First-principles data

Formula & Space group & Case & Theory & Density of states within about 0.4 eV of the Fermi energy [states/eV per atom] \\
\hline
GaAl2WTiHf & Cm, no. 8 & 1 + 1 superlattice & DFT-HSE06 & 0.447 \\
PdNiCo2Si4 & P1, no. 1 & 2 + 2 superlattice & LAK & 0.347 \\
Bi2PbMg & P4/mmm, no. 123 & - & DFT-HSE06 & 0.431 \\
Sn2Ni2La2SiGe & Amm2, no. 38 & 1 + 1 superlattice & DFT-r2SCAN & 0.391 \\